DFT results

rev-vdW-DF2 gives the reaction NiCl2* + B* → NiCl* + BCl* on Ni(111) (remark: the saddle is only one stage's, and another may be higher; a lower path, on which other bonds change too, may exist; DFT didn't follow the whole path) a Ni-Cl bond length in the transition state (breaking bond) of 2.12 Å, a transition-state Cl–B distance for the bond being formed of 2.62 Å, a ν‡ (magnitude of the imaginary frequency, fixed slab) of 10 cm^-1, a transition-state net Bader charge of the adsorbate of -0.30 e and a ZPE(TS) − ZPE(reactant state) of -0.01 eV.